Simulation summary

Crystal	Functional	Remark	Log10 of the forward rate constant in s⁻¹ (200 °C, per site at unit coverages)	Log10 of the forward rate constant in s⁻¹ (300 °C, per site at unit coverages)	Log10 of the forward rate constant in s⁻¹ (400 °C, per site at unit coverages)	Log10 of the backward rate constant in s⁻¹ (300 °C, per site at unit coverages)
elementary step BH$_{3}$* + Br* → BH$_{2}$* + HBr* on Mo(111)	harmonic transition-state theory on optB88-vdW//rev-vdW-DF2	the same calculation in rev-vdW-DF2 missed its lab check on barriers; only an estimate, as no saddle converged	-11.4	-7.1	-4.0	11.7
elementary step CH$_{3}$C(CH$_{2}$)CHC(CH$_{3}$)CH$_{2}$O* + O* → CH$_{3}$C(CH)CHC(CH$_{3}$)CH$_{2}$O* + OH* on Ru(10$\bar{1}$1)	harmonic transition-state theory on rev-vdW-DF2	this method missed its lab check on barriers	0.7	2.9	4.5	3.2